F-terminated amorphous Al<sub>2</sub>O<sub>3</sub> (7.2 F nm⁻²), reaction F* + Hf(MeCp)2Me(OMe) → Me* + Hf(MeCp)2F(OMe) (Hf(MeCp)2Me(OMe) = methoxo(methyl)bis(methylcyclopentadienyl)hafnium), slab cell with a surface area of 2.22 nm² / r2SCAN+rVV10 (remark: one patch of a glass that a learned potential made; other bonds change too; the slab has a lower form) / length of the new C-Al bond in the product: 1.92 Å